{"formula": "amorphous TiO2 with 4.1 OH per 100 Å² of surface", "case": "reaction C4H10O3P* + H2O → BuPO3H2 + OH* at a full inhibitor layer of butylphosphonic acid (bound by BuPO3H2 + OH* → PC4H10O3* + H2O; 3.4 per nm²), supercell area of 1.46 nm²", "xc": "r2SCAN+rVV10", "remark": "this method missed its lab check on layers' densities and losses; one patch of a glass that a learned potential made", "reaction energy to the adsorbed products, relative to the separated reactants [eV]": 1.06, "ΔE_rxn (separated reactants → separated products) [eV]": 1.60, "byproduct desorption energy, E_des [eV]": 0.54}
{"formula": "the reaction (EtCp)* → cyclo[C(CHCH3)CHCHCHCH]* + H* on Co(0001)", "xc": "rev-vdW-DF2", "remark": "not checked against measurements", "energy change of the surface reaction, each species adsorbed on its own [eV]": -0.19}
{"formula": "clean Si(001)-2×1, with one Sb atom just under the site", "case": "reaction GeH4(g) → GeH3* + H* (dissociative adsorption) at the two atoms of one dimer (bare Si and bare Si), 2.36 nm² cell", "xc": "r2SCAN+rVV10", "ZPE correction to the activation barrier, relative to the adsorbed state [eV]": -0.03, "ΔZPE of the transition state relative to the separated reactants [eV]": 0.00, "ZPE shift of the initial-state adsorption energy (before reaction) [eV]": 0.03, "change in zero-point energy from the separated reactants to the product [eV]": 0.06}
{"formula": "dissociation of [Co(HSO4)(H2O)5]⁺ into [Co(SO4)(H2O)5] and H⁺ in aqueous solution", "case": "ligand, in any protonation state: sulfate", "xc": "ωB97M-V/SMD//B3LYP-D4 with no outer waters and a literature proton hydration energy", "remark": "this method missed its lab check; the method's mean absolute error on like measurements is 4.1 log units", "pKa (25 °C)": -3.8, "standard reaction Gibbs energy at 25 °C [kJ/mol]": -21.8}